First-principles data

silver(I) nitrate in R3m by DFT (PBE) (remark: doubtful) → hole eff. mass (directional harmonic avg.) 2.394 m_e
Si2GeN4 in P21/m, -2% uniaxial deformation along [100] by DFT (PBE) → hole eff. mass (directional harmonic avg.) 1.068 m_e